Calculations on substitutional La on the Bi site (La_Bi) in Aurivillius-phase SrBi2Ta2O9 in Cmc2_1 with HSE (remark: less sure for a partly filled d or f shell; the carriers may be the host's own; a charge may not be stable; the host's gap is unsure) yield an E(4+/2+) - E_VBM of 0.99 eV, an E_CBM - E(4+/2+) of 2.76 eV, an E(2+/0) - E_VBM of 1.00 eV and an E_CBM - E(2+/0) of 2.76 eV.
Calculations on Zr on Mg's site in MgZnSe2 in P-4m2 (an ordered alloy) with G0W0@r2SCAN + r2SCAN+rVV10 relaxation energies (remark: less sure for a partly filled d or f shell; the host's gap may be too narrow; not converged with the cell's size; not checked against measurements) yield an E(2+/+) - E_VBM of 1.95 eV.